Simulation summary

[r²SCAN+rVV10 with HSE06 band edges] Pmmn Cu3Al(100) on R-3m Tl2O(0001) (remark: this method failed a lab check: a barrier's change between two metals on one substrate): n-type SBH = -0.20 eV, p-type SBH = 1.16 eV
[r²SCAN with HSE06 band edges] VRh3 on AlN(000-1) (remark: this method failed its lab check): n-type SBH = 2.57 eV, p-type SBH = 3.04 eV